Simulation summary

amorphous SiBCN network in which 8% of the atoms are hydrogen (simulation cell Si₂₈B₂₄N₅₄C₈H₁₀), reaction Si-C + CH3OH → Si-OCH3 + H-C of one molecule with one Si-C bond, at a typical Si–C linkage of 1.9 Å, target Si bonded to 3 N and 1 C, leaving C to 2 B and 2 Si, with Si–C–X angles of 99°, 107° and 119° / r2SCAN on r2SCAN+rVV10 geometries (remark: not checked against measurements; the glass is a bond-switching model; other bonds change too; this glass's gap and easiest reactions may be those of defects) / energy of the molecule beside the bond before it reacts (relative to the free gas and the empty glass) -0.68 eV
amorphous Si₄₄O₆₆ (SiOₓ, x = 1.5), reaction Si-O + NH3 → Si-NH2 + H-O of one molecule with one Si-O bond, scission of one 1.63 Å bond chosen for its low-energy product, with 4 O around the attacked silicon and 2 Si subtending 153° at the leaving oxygen / r2SCAN on r2SCAN+rVV10 geometries (remark: not checked against measurements; the glass is a bond-switching model) / energy of the molecule beside the bond before it reacts (relative to the free gas and the empty glass) -0.16 eV
amorphous-phase GeSe₂, reaction Ge-Se + H2S → Ge-SH + H-Se of one molecule with one Ge-Se bond, one scissile bond of 2.44 Å selected for a low-lying transition state, with 2 Se around the target Ge and 2 Ge around the leaving Se, whose other bond is at 94° to it / rev-vdW-DF2 on r2SCAN+rVV10 geometries (remark: not checked against measurements; a learned potential made the glass) / energy of the molecule beside the bond before it reacts (relative to the free gas and the empty glass) -0.13 eV
amorphous-phase Al₂SiO₅, reaction Al-O + NH3 → Al-NH2 + H-O of one molecule with one Al-O bond, one typical site: 1.8 Å bond, attacked Al with 4 O neighbors, leaving O with 1 Si and 2 Al neighbors, angles to the bond 92° and 138° / r2SCAN on r2SCAN+rVV10 geometries (remark: not checked against measurements; a learned potential made the glass; other bonds change too; the search is unsure in glasses with a metal) / energy of the molecule beside the bond before it reacts (relative to the free gas and the empty glass) 0.15 eV
a-SiC:H with 42 at.% H (modeled as Si₄₀C₄₄H₆₀), reaction Si-CH3 + CH3OH → Si-OCH3 + CH4 of one molecule with one Si-CH3 bond, at one 1.85 Å bond chosen for a low-lying TS, where the attacked Si has 4 C neighbors and the leaving C has 3 H and 1 Si, at 105°, 111° and 116° to the bond / r2SCAN on r2SCAN+rVV10 geometries (remark: not checked against measurements; the glass is a bond-switching model) / energy of the molecule beside the bond before it reacts (relative to the free gas and the empty glass) 0.54 eV
amorphous-phase GeSe, reaction Ge-Se + H2 → Ge-H + H-Se of one molecule with one Ge-Se bond, one selected typical bond of 2.38 Å, first shell of 2 Se and 2 Ge around the attacked Ge and 2 Ge around the departing Se, whose bond angle is 105° / r2SCAN on r2SCAN+rVV10 geometries (remark: not checked against measurements; a learned potential made the glass) / energy of the molecule beside the bond before it reacts (relative to the free gas and the empty glass) 0.69 eV
carbon-doped oxide (SiCOH) with one CH3 for every three Si (amorphous Si₃₀C₁₀O₅₅H₃₀ model), reaction Si-CH3 + H2S → Si-SH + CH4 of one molecule with one Si-CH3 bond, 1.84 Å bond selected for a low-energy activated complex, first shell of 3 O and 1 C for the attacked Si, 3 H and 1 Si for the leaving C, Si–C–neighbor angles 109°, 111°, 112° / r2SCAN+rVV10 (remark: not checked against measurements; the glass is a bond-switching model) / energy of the molecule beside the bond before it reacts (relative to the free gas and the empty glass) -0.44 eV
amorphous-phase ZnSnO₃, reaction Zn-O + H2 → Zn-H + H-O of one molecule with one Zn-O bond, at a representative 2.06 Å Zn–O bond, with the attacked Zn coordinated by 5 O, and the leaving O by 2 Sn and 2 Zn at 104°, 109° and 110° to that bond / r2SCAN+rVV10 (remark: not checked against measurements; a learned potential made the glass; the search is unsure in glasses with a metal) / energy of the molecule beside the bond before it reacts (relative to the free gas and the empty glass) 0.78 eV
amorphous SiOCN network in which 11% of the atoms are hydrogen (simulation cell Si₄₀O₄₀N₁₈C₁₀H₁₄), reaction Si-N + H2S → Si-SH + H-N of one molecule with one Si-N bond, for a representative 1.74 Å Si–N bond, attacked Si coordinated by 3 O and 1 N, leaving N by 1 H and 2 Si at 107° and 139° to the bond / PBE0-D3(BJ) on r2SCAN+rVV10 geometries (remark: not checked against measurements; the glass is a bond-switching model) / energy of the molecule beside the bond before it reacts (relative to the free gas and the empty glass) -0.48 eV
amorphous-phase Ga₂O₃, reaction Ga-O + NH3 → Ga-NH2 + H-O of one molecule with one Ga-O bond, for one representative 1.84 Å Ga–O bond, attacked Ga coordinated by 4 O, leaving O by 3 Ga, at 114° and 114° to the breaking bond / rev-vdW-DF2 on r2SCAN+rVV10 geometries (remark: not checked against measurements; a learned potential made the glass; other bonds change too; the search is unsure in glasses with a metal; includes a lasting rearrangement of the glass) / energy of the molecule beside the bond before it reacts (relative to the free gas and the empty glass) 0.24 eV
amorphous-phase HfAl₂O₅, reaction Al-O + H2 → Al-H + H-O of one molecule with one Al-O bond, for one representative 1.82 Å Al–O bond, attacked Al coordinated by 5 O, leaving O by 3 Al, at 98° and 132° to the breaking bond / rev-vdW-DF2 on r2SCAN+rVV10 geometries (remark: not checked against measurements; a learned potential made the glass; other bonds change too; the search is unsure in glasses with a metal) / energy of the molecule beside the bond before it reacts (relative to the free gas and the empty glass) 1.28 eV
amorphous-phase Hf₂Si₂O₅N₂, reaction Hf-N + H2 → Hf-H + H-N of one molecule with one Hf-N bond, cleavage of one 2.05 Å bond selected for a low-lying TS, attacked Hf coordinated to 4 O and 1 N, departing N to 1 Si and 2 Hf at 99° and 122° relative to the cleaved bond / r2SCAN on r2SCAN+rVV10 geometries (remark: not checked against measurements; a learned potential made the glass; the search is unsure in glasses with a metal) / energy of the molecule beside the bond before it reacts (relative to the free gas and the empty glass) 0.55 eV
amorphous As2Se3, reaction Se-Se + HCl → Se-Cl + H-Se of one molecule with one Se-Se bond, at one 2.35 Å bond picked as typical, with the attacked Se bonded to 1 Se and 1 As, and the leaving Se to 1 Se and 1 As at an angle of 103° to the bond / r2SCAN on r2SCAN+rVV10 geometries (remark: not checked against measurements; a learned potential made the glass) / energy of the molecule beside the bond before it reacts (relative to the free gas and the empty glass) 0.11 eV
amorphous hydrogenated silicon with 10 at.% hydrogen content (simulated as H₁₂Si₁₀₈), reaction Si-H + CH3OH → Si-OCH3 + H2 of one molecule with one Si-H bond, representative 1.49 Å Si–H bond, attacked Si with 1 H + 3 Si neighbours, leaving H with 1 Si / r2SCAN on r2SCAN+rVV10 geometries (remark: not checked against measurements; a learned potential made the glass; some cells of the glass have a lower form) / energy of the molecule beside the bond before it reacts (relative to the free gas and the empty glass) -0.16 eV
borosilicate glass with four B to 15 Si (modelled as Si30B8O72), reaction B-O + H2 → B-H + H-O of one molecule with one B-O bond, at one 1.37 Å bond picked for a low transition state, with the attacked B bonded to 3 O, and the leaving O to 1 B and 1 Si at an angle of 124° to the bond / rev-vdW-DF2 on r2SCAN+rVV10 geometries (remark: not checked against measurements; the glass is a bond-switching model) / energy of the molecule beside the bond before it reacts (relative to the free gas and the empty glass) -0.05 eV
amorphous-phase CaMgSi₂O₆, reaction Mg-O + NH3 → Mg-NH2 + H-O of one molecule with one Mg-O bond, at one 2.1 Å bond picked for a low transition state, with the attacked Mg bonded to 5 O, and the leaving O to 1 Si, 2 Mg and 1 Ca at angles of 94°, 96° and 163° to the bond / rev-vdW-DF2 on r2SCAN+rVV10 geometries (remark: not checked against measurements; a learned potential made the glass; other bonds change too; the search is unsure in glasses with a metal) / energy of the molecule beside the bond before it reacts (relative to the free gas and the empty glass) -0.24 eV
amorphous-phase HfSiO₄, reaction Hf-O + H2S → Hf-SH + H-O of one molecule with one Hf-O bond, one bond chosen for a low-lying TS, d(Hf–O) = 2.09 Å, ∠Hf–O–Hf = 97° and 151° from this bond, 6 O on the attacked Hf, 3 Hf on the leaving O / r2SCAN+rVV10 (remark: not checked against measurements; a learned potential made the glass; the search is unsure in glasses with a metal) / energy of the molecule beside the bond before it reacts (relative to the free gas and the empty glass) -1.07 eV
amorphous-phase GeS₂, reaction S-S + HCl → S-Cl + H-S of one molecule with one S-S bond, at a single 2.05 Å bond chosen to give a low transition state, with the attacked S bonded to 1 S and 1 Ge and the departing S bonded to 1 S and 1 Ge at 100° to the bond / rev-vdW-DF2 on r2SCAN+rVV10 geometries (remark: not checked against measurements; a learned potential made the glass) / energy of the molecule beside the bond before it reacts (relative to the free gas and the empty glass) -0.14 eV
Si₄₂C₁₀O₆₄ model of amorphous silicon oxycarbide containing 9 at.% carbon and no hydrogen, reaction Si-O + H2S → Si-SH + H-O of one molecule with one Si-O bond, scissile bond of 1.68 Å chosen to give a low-energy transition structure, attacked Si center bearing 3 O and 1 C, departing O 2-fold coordinated by Si with a bond angle of 125° / r2SCAN+rVV10 (remark: not checked against measurements; the glass is a bond-switching model) / energy of the molecule beside the bond before it reacts (relative to the free gas and the empty glass) -0.49 eV
amorphous Si₄₀O₇₀ (SiOₓ, x = 1.75), reaction Si-O + HCl → Si-Cl + H-O of one molecule with one Si-O bond, attack on Si bonded to 3 O and 1 Si, at one 1.65 Å bond chosen for a low-energy TS, the leaving O linking 2 Si at 146° / PBE0-D3(BJ) on r2SCAN+rVV10 geometries (remark: not checked against measurements; the glass is a bond-switching model) / energy of the molecule beside the bond before it reacts (relative to the free gas and the empty glass) -0.46 eV
amorphous WO3, reaction W-O + HBr → W-Br + H-O of one molecule with one W-O bond, at one 1.7 Å bond picked for a low transition state, with the attacked W bonded to 5 O, and the leaving O to 1 W / rev-vdW-DF2 on r2SCAN+rVV10 geometries (remark: not checked against measurements; a learned potential made the glass; its cells are open ones, with large voids; the search is unsure in glasses with a metal) / energy of the molecule beside the bond before it reacts (relative to the free gas and the empty glass) -0.40 eV
sp²-bonded a-BN, reaction B-N + HCl → B-Cl + H-N of one molecule with one B-N bond, one bond chosen for a low-lying TS, d(B–N) = 1.44 Å, ∠B–N–B = 106° and 112° from this bond, 3 N on the attacked B, 3 B on the leaving N / rev-vdW-DF2 on r2SCAN+rVV10 geometries (remark: not checked against measurements; the glass is a bond-switching model) / energy of the molecule beside the bond before it reacts (relative to the free gas and the empty glass) -0.52 eV
a-SiCN:H (21 at.% H, Si₄₆N₃₂C₂₆H₂₈), reaction Si-H + HBr → Si-Br + H2 of one molecule with one Si-H bond, single representative bond, r = 1.5 Å, attacked Si: r(Si-H) = 1.50 Å, r(Si-C) = 1.78/1.82/1.97 Å, leaving H: bound to 1 Si / rev-vdW-DF2 on r2SCAN+rVV10 geometries (remark: not checked against measurements; the glass is a bond-switching model; this glass's gap and easiest reactions may be those of defects) / energy of the molecule beside the bond before it reacts (relative to the free gas and the empty glass) -0.54 eV
amorphous-phase HfO₂, reaction Hf-O + H2S → Hf-SH + H-O of one molecule with one Hf-O bond, one bond chosen for a low-lying TS, d(Hf–O) = 2.12 Å, ∠Hf–O–Hf = 103° and 141° from this bond, 7 O on the attacked Hf, 3 Hf on the leaving O / PBE0-D3(BJ) on r2SCAN+rVV10 geometries (remark: not checked against measurements; a learned potential made the glass; other bonds change too; the search is unsure in glasses with a metal) / energy of the molecule beside the bond before it reacts (relative to the free gas and the empty glass) 0.16 eV